DFT results

Crystal, Space group, System, Method, Remark, Highest Γ-point phonon frequency [cm⁻¹]
In4NPAs2, R3m, "ε_[1-100] = +2%, uniaxial", PBEsol, without LO-TO splitting, 492
BaSe2S, P-421m, -, HSE06, without LO-TO splitting, 392
CsSbCl6, R-3, -1.2% biaxial strain parallel to (0001), PBEsol, without LO-TO splitting, 320
B5Bi2As2Sb, R3m, "(0001) biaxial strain, ε∥ = +2%, ε⊥ = 0", r2SCAN, without LO-TO splitting, 647
Ga2NiZr6, P-62m, under an applied pressure of 6 GPa, HSE06, without LO-TO splitting, 239
TaLi3Se2Te2, Cmm2, "ε_[010] = +0.75%, uniaxial", PBEsol, without LO-TO splitting, 386
ordered CaAuP0.5As0.5, P3m1, under an applied pressure of 4 GPa, MACE-MPA-0 (machine-learned potential), doubtful; without LO-TO splitting, 229
NiRh2ScB, P4/mmm, -3% biaxial strain parallel to (110), MACE-MPA-0 (machine-learned potential), without LO-TO splitting, 637
CoTi2, I4/mmm, -, PET-OMat-S (machine-learned potential), without LO-TO splitting, 330
CrB4, Immm, "ε_[100] = -0.8%, uniaxial", HSE06, without LO-TO splitting, 1009
GaB2P2Sb, P3m1, -, r2SCAN, without LO-TO splitting, 717
SnSr2I6, C2/m, -, HSE06+D3(BJ), without LO-TO splitting, 151
Al3NiW2, R-3m, "ε_[0001] = -3%, uniaxial", HSE06, without LO-TO splitting, 592
ordered In0.6Ga0.2Al0.2As, Cm, same cell size and shape as In3GaAlP5, PBEsol, without LO-TO splitting, 393
TaLaBa2S6, R-3, -, r²SCAN+D3(BJ), without LO-TO splitting, 430
Z phase (CrNbN), -, -, MACE-MPA-0 (machine-learned potential), without LO-TO splitting, 525
Ga7P5Sb2, R3m, -, PET-OMat-S (machine-learned potential), without LO-TO splitting, 353
In2Zn2O5, R3m, -, PBEsol, without LO-TO splitting, 679
Cr2WNb, Fm-3m, same cell size and shape as VWCr2, LDA, without LO-TO splitting, 326
MoTaNb2, Pmmm, -, LDA, without LO-TO splitting, 242
AlZn2Ca2, Immm, -, r2SCAN, without LO-TO splitting, 281
GaTlFr2Cl6, Fm-3m, same cell size and shape as Fr2TlInCl6, PET-MAD-S 1.6+D3(BJ) (machine-learned potential), without LO-TO splitting, 271
SnHgCuAgSe4, I-4, -, PBEsol, without LO-TO splitting, 220
NiMnTaTi, F-43m, -0.5% biaxial strain parallel to (001), r2SCAN, without LO-TO splitting, 268